Simulation summary

Within r2SCAN+rVV10, W(NtBu)2(NMe2)2 adsorbed on hydroxylated monoclinic HfO2(-111), with 2.3 terminal OH, 2.3 bridging OH and 2.3 H2O per nm² (intact molecule, surface coverage 0.57 nm^-2) is found to have a shortest bond from adsorbate N to surface Hf of 3.06 angstrom, a smallest H-acceptor separation among surface-donated O-H···N hydrogen bonds of 1.83 angstrom, a maximum change in W–N bond length upon adsorption of 0.044 angstrom, a maximum change in C–N bond length upon adsorption of 0.024 angstrom and a maximum change in C–H bond length upon adsorption of -0.013 angstrom.